{"compound": "NbPt₇", "space_group": "C2/m, monoclinic", "system": "neutral Nb_Pt (next to 3 Nb and 9 Pt), in the platinum-rich limit, using a cell of 32 atoms", "method": "PBEsol", "defect formation energy [eV]": 2.32}
{"compound": "RuCu₄Al₁₀", "space_group": "I4/mmm, tetragonal", "system": "neutral Cᵢ, cell size N_atoms = 30", "method": "HSE06", "density of states within about 0.4 eV of the Fermi level [states/eV per atom]": 0.232}
{"compound": "In2Te5(II)", "space_group": "C2/c", "method": "vdW-DF-cx", "remark": "doubtful: it includes the strain energy of another functional's geometry", "energy of formation [eV per atom]": -0.17, "lab value": "In2Te5 (phase not stated): formation enthalpy -175.3 kJ/mol (298.15 K)"}
{"compound": "Cr₈N", "space_group": "P4₂/mnm, tetragonal", "system": "(100)-oriented surface, film 4.1 angstroms in thickness", "method": "r2SCAN", "work function [eV]": 4.88}